Calculated properties

[harmonic transition-state theory on rev-vdW-DF2] dissociation step *HCOOH → *HCO + *OH on Cl/Rh(111) with 6.0 Cl atoms per nm² already on the surface, slab cell with a surface area of 1.01 nm² (remark: this method missed its lab check on clean surfaces' barriers; the barrier may be too high, as the path starts above the reactants' lowest state): log10 of the forward rate constant in s⁻¹ (200 °C) = 0.7, log10 of the forward rate constant in s⁻¹ (300 °C) = 2.7, log10 of the forward rate constant in s⁻¹ (400 °C) = 4.1, log10 of the backward rate constant in s⁻¹ (300 °C, per site at unit coverages) = 7.8, log10 of the reaction probability per collision from the gas (300 °C, if the layer doesn't block it) = -8.4
[harmonic transition-state theory on r²SCAN+rVV10//rev-vdW-DF2] reaction Ru(chd)(CO)3* → Ru(CO)3* + chd* on Ru(0001) precovered with 1.3 chd per nm², 1.59 nm² cell, chd: 1,3-cyclohexadiene (remark: the same calculation in rev-vdW-DF2 missed its lab check on clean surfaces' barriers; the search may have missed a lower arrangement of the layer; may be too fast, as any rise to the separated fragments isn't counted): log10 of the forward rate constant in s⁻¹ (200 °C) = 1.8, log10 of the forward rate constant in s⁻¹ (300 °C) = 4.0, log10 of the forward rate constant in s⁻¹ (400 °C) = 5.6, log10 of the reaction probability per collision from the gas (300 °C, if the layer doesn't block it) = 0.0
[harmonic transition-state theory on rev-vdW-DF2] the reaction Mo(N(CH3)2)* → Mo* + N(CH3)2* on Si-terminated Mo5Si3(110) (remark: this method missed its lab check on barriers): log10 of the forward rate constant in s⁻¹ (200 °C) = -2.1, log10 of the forward rate constant in s⁻¹ (300 °C) = 0.5, log10 of the forward rate constant in s⁻¹ (400 °C) = 2.2, log10 of the backward rate constant in s⁻¹ (300 °C, per site at unit coverages) = 5.3
[harmonic transition-state theory on optB88-vdW//rev-vdW-DF2] the reaction SiH3Br* → SiH2Br* + H* on Mo(110) (remark: the same calculation in rev-vdW-DF2 missed its lab check on barriers; it probably has a faster way to split; no saddle was found on the path): log10 of the forward rate constant in s⁻¹ (200 °C) = 13.0, log10 of the forward rate constant in s⁻¹ (300 °C) = 13.1, log10 of the forward rate constant in s⁻¹ (400 °C) = 13.1, log10 of the backward rate constant in s⁻¹ (300 °C, per site at unit coverages) = 9.5, log10 of the reaction probability per collision from the gas (300 °C) = 0.0